Calculated properties

When ordered Zn2PCl0.5I0.5 (No. 166) is calculated with DFT-r2SCAN, the mean atomic volume is 19.6 Å3/atom.
We ran DFT-r2SCAN on the Ta-Ru-Co compound Ta2Ru5Co (No. 123) (+1.5% (100) biaxial strain) and found that its mean atomic volume is 14.3 Å3/atom.
When titanium cobalt germanide (TiCo4Ge3) (No. 139) (pressure: 9 GPa) is calculated with DFT-r2SCAN (remark: doubtful), the mean atomic volume is 11.7 Å3/atom.
We ran DFT-HSE06 on ordered K2LiAl0.5Ga0.5P2 (No. 23) and found that its mean atomic volume is 23.1 Å3/atom.
When the Ba-Zn-Ga compound BaZnGa2 (No. 63) is calculated with r2SCAN+SOC, the mean atomic volume is 24.1 Å3/atom.
We ran DFT-HSE06 on the Nb-Mo compound NbMo (No. 12) and found that its mean atomic volume is 16.5 Å3/atom.
When the Ti-Co-Cu-Al compound TiCoCuAl (No. 216) is calculated with EAM (force field), the mean atomic volume is 14.1 Å3/atom.
We ran DFT (LDA) on the Li-Ti-Pt compound LiTiPt2 (No. 123) and found that its mean atomic volume is 13.8 Å3/atom.
We ran SevenNet-l3i5 (machine-learned potential) on the Sc-Fe-Al-Sn compound Sc2FeAl4Sn2 (No. 139) and found that its mean atomic volume is 19.2 Å3/atom.
When the Ni-Cu-In compound Ni2CuIn2 (No. 156) is calculated with DFT-PBEsol, the mean atomic volume is 15.6 Å3/atom.
We ran DFT-r2SCAN on ordered Sn0.75Ge0.25O2 (No. 71) and found that its mean atomic volume is 11.4 Å3/atom.
When the Ca-Mg-Tl-Al compound CaMgTl2Al (No. 119) is calculated with optB88-vdW, the mean atomic volume is 26.5 Å3/atom.